When orthorhombic GeSiO4 [C2221, No. 20] is calculated with PBE, the theoretical band gap is 4.35 eV. When S substituting for Se in HfTeSe [P3m1] (1 in 9) is calculated with PET-MAD-S 1.6 (machine-learned potential) (remark: doubtful: it includes the strain energy of another functional's geometry), the substitutional energy is -0.40 eV. When neutral O_i in WC-type niobium nitride (36-site supercell, μ_Nb at the Nb-rich limit) is calculated with r2SCAN, the formation energy E_f is 0.17 eV. We ran PET-OMat-S (machine-learned potential) on neutral N_C in rhombohedral Ti3Hf2CN4 [R3m, No. 160] (40-atom supercell, elemental reference states) and found that its formation energy E_f is -1.62 eV. We ran PBE+D3(BJ) on a (0 1 0) slab of cotunnite-type calcium fluoride (5.5 Å thick) (remark: doubtful: it includes the strain energy of another functional's geometry) and found that its γ_surf is 0.72 J/m². Experimentally, CaF2 (Fm-3m) has a surface energy of 0.45 J/m² (experimental). When Co_Cu in hexagonal CuAl [P-6m2, No. 187] (on 1 of 18 sublattice sites) is calculated with LAK (remark: doubtful: it includes the strain energy of another functional's geometry), the substitutional energy is -0.08 eV. When orthorhombic InNiCoZr2 [Cmmm, No. 65] is calculated with PBE, the volume is 17.2 Å^3/atom. We ran HSE06@PBE on triclinic Al5GaP3As3 [P1, No. 1] and found that its theoretical largest energy gap near the Fermi level is 2.121 eV and its theoretical HOMO-LUMO energy gap ΔEHL is 2.121 eV. When a (0 1 0) slab of monoclinic SnSi3CGe3 [Cm, No. 8] (7.7 Å thick) is calculated with PET-MAD-S 1.6 (machine-learned potential), the γ_surf is 1.24 J/m². We ran PBE on Si5C4Ge [Cm] and found that its mean density of states in a window of roughly ±0.4 eV centred on EF is 0.096 states/eV per atom. We ran PBE on a (1 0 0) slab of tetragonal Hf4N3 [I4/mmm, No. 139] (11.3 Å thick) and found that its γ_surf is 1.54 J/m². We ran revPBE on monoclinic Ag3Ni2 [C2/m, No. 12] and found that its largest on-site spin moment is 0.243 Bohr magnetons. We ran r2SCAN on neutral v_S in cubic Bi2Pt3S2 [I213, No. 199] (28-atom supercell, elemental reference states) (remark: doubtful: it includes the strain energy of another functional's geometry) and found that its formation energy E_f is 2.01 eV. When a (1 0 0) slab of tetragonal Al2NP [P-4m2, No. 115] (8.9 Å thick) is calculated with PBE, the γ_surf is 0.90 J/m². When orthorhombic MoB4 (molybdenum tetraboride) [Immm, No. 71] is calculated with LDA (VWN), the mean density of states in a window of roughly ±0.2 eV centred on EF is 0.083 states/eV per atom. When a (001) surface slab of KF (potassium fluoride) (approx. thickness 14 Å, Rb instead of the outermost K) is calculated with HSE06@PBE, the theoretical band gap is 6.55 eV.